Calculated properties

Q: What does GGA-PBEsol give for the (110) tetragonal Hf4RhIn surface (P4/mmm) (4.6 Å thick)?
A: The workfunction is 4.01 eV.

Q: What does rMS-RPBEl give for the (001) monoclinic Hf4S surface (P2/c) (8.6 Å thick)?
A: The workfunction is 3.05 eV.

Task: estimate the TM result for the (110) cubic Ti2MoAu surface (Fm-3m) (11.1 Å thick).
Answer: workfunction 4.53 eV

Task: estimate the HSEsol+SOC result for the (100) tetragonal La2Rh2Au surface (P4/mbm) (3.7 Å thick).
Answer: workfunction 2.76 eV

Q: What does GGA-PBEsol give for the (101) surface of Ti5Mn4Fe (P4/mmm) (11.5 Å film)?
A: The workfunction is 3.66 eV.

Q: What does HSE give for the (100) surface of W3CrB4 (Imm2) (4.6 Å film)?
A: The workfunction is 4.63 eV.

Q: What does HSE give for the (100) tetragonal ZrCoBC surface (P4/nmm) (10.1 Å thick)?
A: The workfunction is 4.32 eV.

Task: estimate the optPBE-vdW result for the (110) cubic InNiBi surface (F-43m) (9.0 Å thick).
Answer: workfunction 4.36 eV

Q: What does MS-PBEl give for a (10-10) film of SrMgGa4 (about 12 Å thick (on the ordered crystal's own axes))?
A: The workfunction is 4.04 eV.

Q: What does r²SCAN-L give for a 2D sheet of tetragonal Pd5BiSe2 (I4/mmm) (3L)?
A: The workfunction is 4.70 eV.

Q: What does HSE give for the (110) tetragonal PdNiCu surface (I4mm) (9.4 Å thick) (remark: doubtful: the cells may be in different spin or electronic states, so their differences needn't come from the stated change)?
A: The workfunction is 4.58 eV.

Task: estimate the r²SCAN result for the (10-10) rhombohedral Mg5In surface (R32) (9.5 Å thick).
Answer: workfunction 3.58 eV

Q: What does r²SCAN+rVV10 give for the (10-10) hexagonal La2CrAl3 surface (P6_3/mmc) (4.9 Å thick)?
A: The workfunction is 2.87 eV.

Task: estimate the PBEsol+SOC result for the (010) orthorhombic TiFeSi surface (Pnma) (7.7 Å thick).
Answer: workfunction 4.72 eV

Q: What does AM05 give for the (101) tetragonal RhPd5 surface (P4/mmm) (10.6 Å thick)?
A: The workfunction is 4.74 eV.

Q: What does PBEsol+SOC give for the (001) tetragonal ZrTiSn surface (I4/mmm) (7.8 Å thick)?
A: The workfunction is 3.62 eV.